Simulation summary

At the GFN1-xTB (tight binding) level, wurtzite SiGe (P63mc) shows an energy difference ΔE with respect to the Cm phase of 14.77 meV atom⁻¹.
According to r²SCAN, orthorhombic InAlN2 (Pna21) has an energy difference ΔE with respect to the Cm phase of -72.57 meV atom⁻¹.